Computed values

Crystal, System, Functional, N↑ − N↓ in the atom's Voronoi cell [electrons]
monoclinic HfO2, "Zr-W pair (Zr_Hf–W_Hf), charge 0, spin 1, about C1 symmetry, nucleus: Zr with 7 O at 2.04 to 2.27 Å, part of the defect, 3.91 Å from the atom with the most spin", DD-PBE0 on HSE06 geometries, 0.014
4H-SiC, "interstitial Mo atom (Mo_i), 4H polytype, charge +1, spin 1/2, about C3v symmetry, nucleus: Si with 4 C at 1.78 to 2.06 Å and 1 Mo at 2.19 Å, 2.19 Å from the atom with the most spin, mean of 3 alike", r2SCAN on HSE06 geometries, 0.016